First-principles data

## α-cristobalite gallium phosphate, (110) facet, 14.5 Å thick film
DFT (LDA) results
EA: 4.59 eV

## FeBr3 (R-3), sheet, 2 layers
DFT-PBE results
EA: 6.24 eV

## InGaSe2 (P3m1, no. 156), atomically thin sheet, layer number N = 1
PBE+D3 results
remark: doubtful
EA: 4.67 eV

## YOI (yttrium oxyiodide) (P4/nmm, no. 129), atomically thin sheet, 2 monolayers
DFT (LDA) results
EA: 3.04 eV

## KLuF4 (R-3m), (11-20) surface, 7.8 Å film
DFT-HSE06 results
EA: 1.04 eV

## CuPt-ordered InGaSb2, (11-20) facet, 6.8 Å thick film
DFT-r2SCAN results
EA: 4.51 eV

## PbZrS3 (Pnma, no. 62), (010) facet, 5.6 Å thick film
DFT (LDA) results
EA: 4.22 eV

## AgTlTe (Pnma), (010) surface, 4.9 Å film
DFT-PBEsol results
EA: 3.25 eV

## InGaTe2, sheet
HSE03 results
EA: 3.67 eV

## Y2O3 (R-3c), (0001) surface, 5.1 Å film
DFT (LDA) results
EA: 0.94 eV
lab value: Y2O3 (Ia-3): electron affinity = 1.84 eV

## In2Ga2AlP5 (Cm, no. 8), (010) facet, 7.9 Å thick film
HSE06@PBE results
EA: 3.80 eV

## Nb2O5 (niobium pentoxide), Vac_O^0 (site 1 of 5) in a sheet, supercell of 28 atoms
DFT-r2SCAN results
EA: 6.36 eV

## BiAuO3 (Ama2, no. 40), (010) facet, 19.8 Å thick film
DFT-PBEsol results
EA: 4.73 eV

## WZ indium arsenide, (10-10) facet, 15.1 Å thick film
DFT-PBE results
EA: 4.51 eV
lab value: InAs (phase not stated): electron affinity = 4.9 eV (vacuum-cleaved surface)

## GeBi2Te4 (R3m, no. 160), atomically thin sheet, 2 monolayers
r²SCAN+rVV10 results
remark: doubtful
EA: 5.41 eV

## Al2PAs (R3m, no. 160), (11-20) facet, 5.9 Å thick film
DFT-PBEsol results
EA: 5.20 eV